Simulation summary

Q: What does HSE06@PBE give for an atomically thin sheet of La2GeBr2 (+0.8% biaxial strain in its plane)?
A: The electron affinity is 3.96 eV.

Task: estimate the HSE06@PBE result for an atomically thin sheet of ordered Sn0.75Ge0.25O.
Answer: electron affinity 2.44 eV

Q: What does DFT-PBE give for a sheet of WSe2?
A: The electron affinity is 3.55 eV.

Task: estimate the DFT (LDA) result for an atomically thin sheet of ScInSe2Te (remark: doubtful).
Answer: electron affinity 5.57 eV

Task: estimate the PBE0@PBE result for a sheet of Bi2In2SeTe5 (remark: doubtful).
Answer: electron affinity 4.10 eV

Q: What does vdW-DF2 give for an atomically thin sheet of PbBi2Te4?
A: The electron affinity is 4.81 eV.

Q: What does DFT-PBEsol give for an atomically thin sheet of Sb2Te3?
A: The electron affinity is 4.29 eV.

Task: estimate the DFT-PBEsol result for an atomically thin sheet of ordered WSe1.5Te0.5 (remark: doubtful).
Answer: electron affinity 3.44 eV

Q: What does DFT-PBEsol give for an atomically thin sheet of PtSe2?
A: The electron affinity is 4.46 eV.

Task: estimate the DFT-HSE06 result for an atomically thin sheet of VOCl (+2% biaxial strain in its plane) (remark: doubtful: this k-mesh is coarse for a metal).
Answer: electron affinity 4.76 eV

Q: What does HSE06@PBE give for an atomically thin sheet of Sb2Se2Te (remark: doubtful)?
A: The electron affinity is 4.45 eV.

Q: What does DFT-PBE give for an atomically thin sheet of SnGePCl (+2.25% biaxial strain in its plane)?
A: The electron affinity is 4.36 eV.